compound; space group; theory; remark; result
A15 Mo3Sn; Pm-3n; r²SCAN + Boltzmann transport; this method missed its lab check; "electron mean free path at 295 K, as ρλ over the phonon-limited resistivity 5.56 nm; current-weighted electron mean free path at 295 K 5.73 nm"
LuPd2Si2; I4/mmm; RPBE + Boltzmann transport; the same calculation in r2SCAN missed its lab check; "electron mean free path at 295 K, as ρλ over the phonon-limited resistivity (along a) 6.13 nm; electron mean free path at 295 K, as ρλ over the phonon-limited resistivity (along c) 7.55 nm; current-weighted electron mean free path at 295 K (along a) 7.00 nm; current-weighted electron mean free path at 295 K (along c) 8.05 nm"